RPBE//r2SCAN+rVV10 run on germanium (100)-(2×1) surface, dimer dangling bonds each saturated by one H, reaction Ge-H* + SiMe3(NMe2) → Ge-NMe2* + SiHMe3 (ligand's swap with surface hydrogen), 1.28 nm² cell (remark: not checked against measurements) finished: E_ads before reaction (negative = bound) = 0.31 eV, ΔE_rxn from the separated reactants to the separated products = 0.54 eV, energy of the adsorbed products relative to the separated reactants, before desorption = 0.86 eV, desorption energy of the gas-phase product = -0.32 eV
r2SCAN run on a-InGaO (In:Ga = 2:1), O atom (bonded to 2 In and 1 Ga at 1.81 to 2.19 Å), defect-free, quenched sample 2 (remark: such values missed their lab check; a learned potential made the glass) finished: electric quadrupole coupling constant C_Q of the O-17 nucleus = 6.17 MHz, EFG asymmetry parameter η = 0.49
r2SCAN run on amorphous indium gallium zinc oxide with an atomic ratio of In:Ga:Zn = 1:3:2, O atom (neighbours Ga at 1.83 Å (which has 4 O), Ga at 1.94 Å (5 O), In at 2.17 Å (5 O); 3.33 Å from the defect) at an O vacancy (charge +1; the missing O was bonded to 2 In and 2 Zn; nearest metals In at 1.9 Å, In at 2.3 Å, Zn at 2.3 Å, Zn at 2.4 Å and Zn at 3.4 Å) (remark: not checked against measurements; a learned potential made the glass; this form is never the stable one in HSE06) finished: ¹⁷O a_iso = -42.4 MHz, ¹⁷O hyperfine principal value (smallest in magnitude) = -34.0 MHz, oxygen-17 principal hyperfine parameter A of intermediate magnitude = -34.2 MHz, principal value of A(¹⁷O) with the largest magnitude = -59.0 MHz
rev-vdW-DF2 run on an adlayer of acac on Ru(10-15), 1.35 nm² cell, acac: acetylacetonate (remark: not checked against measurements; lies above a mixture of thinner and denser layers in rev-vdW-DF2) finished: average formation energy per adsorbate at a coverage of 3.7 nm⁻², relative to gas-phase CH4, H2O and H2 = 3.96 eV
HSE06-D3(BJ)//r2SCAN+rVV10 run on Si(100)-(2×1) bearing one H and one OH per dimer, with the OH groups lined up along one side of the row, etch step (*Si)2(*SiH)Si(OH) + HF(g) + H2O(g) → (*Si)2(*SiH)SiF + H2O(g) + H2O(g) (HF replacing OH, with H2O as the proton's relay), 1.18 nm² cell (remark: not checked against measurements) finished: ΔEco-ads of the two molecules prior to reaction (negative means binding) = -1.41 eV, ΔE_rxn (separated reactants → separated products) = -0.30 eV, ΔE from separated reactants to adsorbed products, prior to desorption = -1.03 eV, co-desorption energy of the two gaseous products = 0.73 eV
PBEsol ΔSCF on HSE06 geometries run on Al0.25Ga0.75N/SiO2 heterostructure formed on the polar surfaces of Al0.25Ga0.75N, N atom (bonded to 1 H at 1.02 Å and 3 Ga at 1.93 Å; 0.9 Å into the Al0.25Ga0.75N from the interface at the N face (000-1) of Al0.25Ga0.75N) in a stack (remark: atoms' shifts narrowly missed their lab check; one small model of the interface) finished: N 1s binding energy shift relative to the average inside the Al0.25Ga0.75N layer = 0.72 eV, N 1s XPS shift (initial-state part, referenced to the average peak position inside the Al0.25Ga0.75N) = 0.21 eV, final-state term of ΔEB(N 1s) relative to the mean line in the Al0.25Ga0.75N interior = 0.51 eV
ωB97M-V/SMD//B3LYP-D4 run on intermediate of the InF2(H2O)-OIn(OH)2(H2O) + HF reaction (In2O3 cluster model, In–O cleavage, in water), 3 further explicit waters, etchant at 1 mol/L, a path on which the metal first binds the new group; at this point: with the bond whole and a new group other than water on the metal finished: In-O Wiberg bond order (bond to the leaving group) = 0.37, intrinsic atomic orbital partial charge on the central indium atom = 1.65 e, net atomic charge of the leaving O from IAO population analysis = -0.90 e
HISS run on 4H-SiC in P63mc, interstitial Ni, net spin 2 μB at charge +2 and 1 μB at charge +1, in a metastable form at charge +1 (remark: this method missed its lab check) finished: E(2+/+) - E_VBM = 0.68 eV, E_CBM - E(2+/+) = 3.00 eV
optB88-vdW//rev-vdW-DF2 run on elementary step Mo(NH2)(PF3)3* → Mo(NH)(PF3)3* + H* on β-Mo2N(001) (Mo/N termination) (remark: this method puts whole depositions too far uphill) finished: ΔE_rxn (species adsorbed separately) = 0.39 eV
r2SCAN+rVV10//rev-vdW-DF2 run on the reaction SiH3CH2CHCH2* → CH2CHCH2* + SiH3* on Si-terminated PtSi(011) (axes b < a < c) (remark: the same calculation in rev-vdW-DF2 missed its lab check) finished: activation energy from the adsorbed reactant = 1.13 eV, transition-state energy relative to the gas-phase reactant = -0.91 eV
rev-vdW-DF2 on r2SCAN+rVV10 geometries run on Cd (single atom) / free-standing pristine 1L InSe (remark: not checked against measurements) finished: through-sheet diffusion barrier from where the atom lands = 1.70 eV
DD-RSH-CAM run on ordered inverse spinel Zn2SnO4 in P4122, No. 91, point defect Sb(Sn) finished: distance between Sb and its nearest neighbor O in the +1 charge state = 1.95 Å, off-center displacement of Sb (charge state +1) = 0.02 Å
r2SCAN run on α-quartz SiO2, V(O)–B(Si) pair, net spin 1 μB at charge 0 and 0 μB at charge -1 (remark: the pair isn't bound at some charges; one vibration describes it poorly; such barriers missed their lab check, and real ones can be far lower) finished: electron capture barrier Eb (classical, CCD, initial charge state q = 0) = 0.08 eV, Marcus-theory energy barrier to electron capture, initial charge 0 = 0.00 eV, classical thermal barrier for hole capture from the 1D configuration-coordinate model, starting charge state -1 = 0.77 eV, non-radiative hole-capture barrier by Marcus theory, starting from charge state -1 = 0.53 eV
HSE06 on r2SCAN geometries run on amorphous form of InGaZnO4, O atom (bonded to 2 Ga and 1 Zn; 2.81 Å from the defect) at an O vacancy holding one H (charge -1; as H on metal; the missing O was bonded to 1 In, 2 Ga and 1 Zn; nearest metals Ga at 2.0 Å, Zn at 2.0 Å, Ga at 2.2 Å, In at 2.4 Å and Zn at 3.3 Å) (remark: such values missed their lab check; a learned potential made the glass; it may ionize in a larger cell; metals trap two of the electrons, and in HSE06 such forms are almost never as stable as charge +1) finished: electric quadrupole coupling constant C_Q of the O-17 nucleus = 4.59 MHz
transition-state theory on rev-vdW-DF2//r2SCAN+rVV10 run on a-HfO2 with an OH site density of 6.7 sites/nm², reaction O-H* + Hf(MeCp)2Me(OMe) → O-Hf(MeCp)2(OMe)* + CH4 (Hf(MeCp)2Me(OMe) = methoxo(methyl)bis(methylcyclopentadienyl)hafnium) at a full inhibitor layer of aniline (bound by aniline + OH* → C6H6N* + H2O; 4.2 per nm²), 1.19 nm² cell, gas at 10 Pa (remark: not checked against measurements; a surface atom is drawn up, over an unknown barrier; from a constrained structure, not a true saddle; one patch of a glass that a learned potential made; with estimated vibrations) finished: log10 of the rate constant from the adsorbed state in s⁻¹ at 250 °C = -23.2
r2SCAN run on amorphous In-Ga-Zn oxide (In:Ga:Zn = 1:1:2), Ga atom (neighbours O at 1.81, 1.83 and 1.89 Å; nearest metal Zn at 2.72 Å; 2.3 Å from the defect) with the most spin in its sphere at an O vacancy (charge +1; the missing O was bonded to 1 In, 1 Ga and 2 Zn; nearest metals Zn at 2.2 Å, Ga at 2.3 Å, In at 2.5 Å, Zn at 2.7 Å and Zn at 2.9 Å) (remark: a learned potential made the glass; this form is never the stable one in HSE06) finished: atomic s spin population ρs in the PAW sphere = 0.083 electrons, p-projected spin density integrated over the atomic PAW sphere = 0.095 electrons, net spin of d character in the atom's projector augmented-wave sphere = 0.010 electrons
PBE0-D3(BJ)//ωB97X-D3(BJ) run on CH⁻ + CH2 fragmentation channel in DEA to gaseous C2H3, parent molecule: vinyl radical (remark: not checked against measurements) finished: thermochemical threshold at 0 K = 5.78 eV
r2SCAN+rVV10//rev-vdW-DF2 run on ring cleavage of surface-bound cyclo[C(CHC)CHCHCHCH] to give the open-chain species CHCHC(CHC)CHCH* on Ni(111) (remark: the same calculation in rev-vdW-DF2 missed its lab check) finished: activation energy from the adsorbed reactant = 1.05 eV
transition-state theory on PBEsol run on Pt/Pt(111), single adatom at a B-type step (remark: the same calculation in r2SCAN+rVV10 missed its lab check on barriers) finished: hop frequency per pathway on the terrace at 25 °C = 3.1e+07 s⁻¹, hop frequency per pathway on the terrace at 100 °C = 2.9e+08 s⁻¹, hop frequency per pathway on the terrace at 250 °C = 3.5e+09 s⁻¹, hop frequency per pathway on the terrace at 400 °C = 1.4e+10 s⁻¹
ωB97M-V//ωB97X-D3(BJ) run on F⁻ production by DEA to gas-phase IrOF2 with IrOF as the neutral fragment (remark: not checked against measurements) finished: thermochemical threshold at 0 K = -0.07 eV
r2SCAN run on interstitial N at the coincidence interface of tetragonal MoSi2(110) with Ti(0001), one solute atom per 0.71 nm², matched at 4:9 surface cells, rotated by 0.1°, Ti strained by 2.8% and 2.5% (remark: not checked against measurements; an idealized interface, with no sites tried inside the Ti) finished: most negative segregation energy from an interstitial site in bulk MoSi2 (negative if segregation is favoured) = -5.75 eV
ωB97M-V/SMD//B3LYP-D4 run on aqueous-phase reaction between Si(CH3)(OSiH3)3 and H2O2 forming Si(OCH3)(OSiH3)3 and H2O, undissociated molecules at 1 mol/L in pure water, no explicit solvent (remark: checked against only a few measurements) finished: G(products) − G(reactants) at 25 °C = -322.6 kJ/mol, ΔE_elec of reaction = -341.7 kJ/mol
a collision-limit estimate on ωB97M(2)//PBE0-D3(BJ) run on gas-phase reaction Rh(iPr-amd)(C2H4)2 → Rh(C2H4)2 + iPr-amd, iPr-amd: N,N'-diisopropylacetamidinato (remark: not checked against measurements; far from the other functionals) finished: log₁₀ of the upper-bound high-pressure-limit rate coefficient in s⁻¹ at 200 °C = -17.3, log₁₀ of the upper-bound high-pressure-limit rate coefficient in s⁻¹ at 300 °C = -10.6, log₁₀ of the upper-bound high-pressure-limit rate coefficient in s⁻¹ at 400 °C = -5.9
HSE06 on r2SCAN+rVV10 geometries run on P21/c monoclinic phase of ZrO2 with Ba dopants at 3.12% of cation sites and charge-neutralizing O vacancies at 1.56% of sites, clamped to the polar phase's (111) plane at +2% biaxial strain, in its own lowest orientation, one quasi-random Zr31BaO63 cell (remark: not checked against measurements) finished: theoretical bandgap (counting any defect levels) = 5.32 eV
r2SCAN + T-matrix and Boltzmann transport run on β-Si3N4, point defect Y(Si), charge -1, no free-carrier scattering, averaged over directions (remark: this method missed its lab check on dopants that give free carriers; the defect's scattering is probably a little low; rough, as it's largely extrapolated to long waves; this method makes the pure crystal's conductivity far too high) finished: kL (300 K, defect conc. 1e21 cm⁻³) = 17.7 W/(m K)
PBE0-D3(BJ)/SMD//B3LYP-D4 with no outer waters run on octahedral-to-trigonal-bipyramidal coordination change from singlet [ZnCl(H2O)5]⁺ to singlet [ZnCl(H2O)4]⁺ in water, balanced by liquid water (remark: not checked against measurements) finished: standard Gibbs energy difference (products − reactants) at 25 °C = -2.3 kJ/mol
r2SCAN+rVV10//rev-vdW-DF2 run on the reaction Al(CH3)2F* → Al(CH3)F* + CH3* on Al/Ni-terminated NiAl(110) (remark: the same calculation in rev-vdW-DF2 missed its lab check) finished: activation energy from the adsorbed reactant = 0.22 eV, transition-state energy relative to the gas-phase reactant = -1.25 eV
ωB97M-V//ωB97X-D3(BJ) run on post-reaction complex of the abstraction RhF6 + H → RhF5 + HF in the gas phase, triplet (remark: not checked against measurements) finished: enthalpy relative to the separated reactants at 298 K = -489.2 kJ/mol
ωB97M-V//ωB97X-D3(BJ) run on gaseous CF3C≡CH, name: 3,3,3-trifluoropropyne finished: C 2p contribution to the hole orbital after ionisation without geometry relaxation = 89 %, F 2p contribution to the hole orbital after ionisation without geometry relaxation = 5 %, portion of the vertically ionised orbital falling outside the shells occupied in the free atoms = 6 %, hole-orbital RMS radius (vertical ionisation) = 1.3 Å
B3LYP-D4/C-PCM run on acetic acid-induced Si–O scission in Si(OSiH3)2(OH)-OSiH3 (a cluster mimicking SiO2) in aqueous medium, 3 further explicit waters, etchant at 1 mol/L, associative path (remark: this method missed its lab check) finished: Gibbs energy change at 25 °C on going from the structure at the foot of the ωB97M-V barrier to the one at its top = 79.5 kJ/mol
PBEsol ΔSCF on r2SCAN geometries run on CuAu-I ordered In0.5Ga0.5As, point defect H(i), In and Ga in alternate (001) planes (the real alloy is mostly random), charge +1, atom: In with 4 As at 2.61 to 2.65 Å, 4.2 Å from the defect (remark: such values missed their lab check, which had only other elements; one k-point can split like atoms by about 0.3 eV) finished: ΔEB(In 3d) relative to the perfect crystal = 0.24 eV
r2SCAN on r2SCAN+rVV10 geometries run on hydroxylated α-Al2O3 (0001) facet with bridge-bonded OH at a surface concentration of 15.3/nm², surface O atom (bonded to H and Al, and to Al of the adsorbate; donating 2 H bonds to O; 0.2 Å above the adsorbate-free surface's top heavy atom) beside the adsorbed product of the step O-SiMe3* + AlMe3 → O-AlMe2* + SiMe4 (earlier: SiMe3(NMe2) binds at O-H and loses NMe2 as HNMe2), coverage 0.73 per nm² (remark: the product may have lower forms) finished: Bader charge on O in the ground state = -1.56 e, q_Bader(O) with the core hole (hole charge included) = -0.98 e